Computed values

Formula; Space group; System; Functional; Remark; Result
Br5NiRb2; I4mm; -; HISS; -; maximum local spin moment 1.276 Bohr magnetons
Cu2O; Pn-3m; Re substituting for Cu, 1 in 16; DFT-HSE06; doubtful; energy of substitution 3.82 eV
Co3Cu3S8; R-3m; neutral Cu on the Co site (Cu_Co), supercell size: 28 atoms, reference: pure elements; DFT-r2SCAN; -; E_f 1.62 eV
AsBSi2(110); I-42d; 9.0 Å thick; PET-MAD-S 1.6 (machine-learned potential); -; surface energy 1.57 J m⁻²
AuCuHfTi(110); P4mm; 11.6 Å thick; DFT-PBEsol; -; surface energy 1.84 J m⁻²
ZrNbSe4; P2/m; sheet, 1 layer; PBEsol+DMFT; -; "largest lasting magnetic moment of any d shell in the paramagnetic regime 0.216 Bohr magnetons; largest instantaneous d-shell magnetic moment 1.704 Bohr magnetons; quasiparticle mass enhancement factor m*/m_b 1.122"
AlCoMn2; F-43m; Ga-on-Mn substitution (Ga_Mn) (next to 4 Co and 4 Mn), site fraction 1/16; MACE-MPA-0+D3(BJ) (machine-learned potential); -; energy of substitution -0.21 eV
La5O12Sn2; C2/m; neutral O vacancy (V_O) (site 1 of 4), supercell size: 38 atoms, reference: pure elements; DFT-PBEsol; -; E_f 0.51 eV
orthorhombic platinum silicide; -; Sn-on-Pt substitution (Sn_Pt), site fraction 1/16; AM05; doubtful: it includes the strain energy of another functional's geometry; energy of substitution 4.16 eV
In2Sn5; Immm; -; DFT-PBEsol; -; D(E) averaged from about 0.2 eV below to about 0.2 eV above E_F 0.485 states/eV per atom
2H delafossite cuprous aluminate; -; Fe-on-Cu substitution (Fe_Cu), site fraction 1/8; DFT-PBEsol; -; "total spin magnetic moment of the cell 3 Bohr magnetons; maximum local spin moment 2.616 Bohr magnetons"
NbRu3Ta2(110); P4/mmm; 6.4 Å thick; DFT-PBEsol; -; workfunction 4.61 eV
A15 V3Ir; Pm-3n; Pt substituting for V, 1 in 24; DFT-r2SCAN; -; D(E) averaged from about 0.4 eV below to about 0.4 eV above E_F 0.776 states/eV per atom
As2K3Na2Rb(11-20); P3m1; 13.3 Å thick; DFT-r2SCAN; -; VBM depth below vacuum 2.76 eV
AlGa3In6P10; C2; -; DFT (LDA); -; average electron effective mass 0.07 m₀
Cs2InBr4Cl; I4mm; -; TPSS; doubtful: it includes the strain energy of another functional's geometry; E_f -1.50 eV per atom